Within r²SCAN+rVV10, NiVTe in P-3m1 is found to have a net spin magnetic moment including spin–orbit interaction of 0.15 μB per formula unit.
Within r2SCAN meta-GGA, Sc5PtIn4 in P4/mmm is found to have a net spin magnetic moment including spin–orbit interaction of 0.25 μB per formula unit.
Ti10AlSb5 in I422 was studied in r2SCAN meta-GGA, where its net spin magnetic moment including spin–orbit interaction equals 0.92 μB per formula unit.
AcNp2O8 in Cm was studied in r²SCAN+U, where its net spin magnetic moment including spin–orbit interaction equals 0.92 μB per formula unit.
Cs2RbPa3S8 in P1 was studied in r²SCAN+rVV10, where its net spin magnetic moment including spin–orbit interaction equals 1.74 μB per formula unit.
Within r2SCAN meta-GGA, Y12Ru6Sn in Im-3 is found to have a net spin magnetic moment including spin–orbit interaction of 2.10 μB per formula unit.
Within r²SCAN+rVV10, Ba6As2PTe in P21/c is found to have a net spin magnetic moment including spin–orbit interaction of 0.96 μB per formula unit.
TaRu5Ga4 in P4/mmm was studied in r2SCAN meta-GGA, where its net spin magnetic moment including spin–orbit interaction equals 0.35 μB per formula unit.
SrSn2F11 in Cmmm was studied in r2SCAN meta-GGA, where its net spin magnetic moment including spin–orbit interaction equals 1.00 μB per formula unit.
V2Ir3Pt3 in P-6m2 was studied in r2SCAN meta-GGA, where its net spin magnetic moment including spin–orbit interaction equals 0.69 μB per formula unit.
Within r2SCAN meta-GGA, Ba5Sn2As in I4/mcm is found to have a net spin magnetic moment including spin–orbit interaction of 0.99 μB per formula unit.
Within r2SCAN meta-GGA, Sr5Al2Bi in I4/mcm is found to have a net spin magnetic moment including spin–orbit interaction of 2.22 μB per formula unit.